Calculated properties

Task: estimate the r2SCAN with HSE06 band edges result for nitrogen at the oxygen position in monoclinic TiPbO3 in C2/c (8f site at (0.1, 0.44, 0.92), most favorable growth conditions for the defect).
Answer: defect formation energy E^f for a mid-gap Fermi level 2.65 eV